Computed values

formula	space group	system	method	result
SnZrS4	-	2D sheet	r2SCAN+D3(BJ)-ATM	conduction band minimum below the vacuum level 5.29 eV
YB6	Pm-3m	Re substituting for Y, 1 in 8	SevenNet-0 (machine-learned potential)	ΔE_sub 3.49 eV
cubic perovskite SrFeO3	Pm-3m	Ni substituting for Fe, 1 in 8	PBEsol	density of states within about 0.4 eV of the Fermi energy 0.229 states/eV per atom; spin polarisation of the electronic states near the Fermi level -26.70 %; total spin moment per cell 25.52 μB; largest local magnetic moment (spin contribution) 2.724 μB
tetragonal ordered Hf0.75Zr0.25Fe	P4/mmm	-	WC	computed E_gap 0.00 eV
(101)-oriented tetragonal Cu2La3 surface	I4/mmm	10.7 Å thick	r2SCAN	vacuum work function 3.22 eV
orthorhombic NiAlMoW5	Pmm2	-	PBEsol	density of states within about 0.4 eV of the Fermi energy 0.653 states/eV per atom; G_Hill 143.8 GPa; E_Hill 368.2 GPa; Γ-point frequency of the computational cell's topmost phonon branch 355.2 cm-1; mixing energy relative to W5MoAl2 and W5MoNi2 in the P-4m2 structure 4.529 meV per atom; Poisson's ratio (Voigt–Reuss–Hill average) 0.280
monoclinic CrLiP2O7	P2_1	O-site As (AsO) (site 1 of 7), substituted fraction x = 1/28	r2SCAN	total spin moment per cell 11 μB; largest local magnetic moment (spin contribution) 2.622 μB
tetragonal PdPt2	I4/mmm	Pt-site Co (CoPt), substituted fraction x = 1/18	r2SCAN	density of states within about 0.4 eV of the Fermi energy 1.308 states/eV per atom; spin polarisation of the electronic states near the Fermi level -8.52 %; largest local magnetic moment (spin contribution) 2.332 μB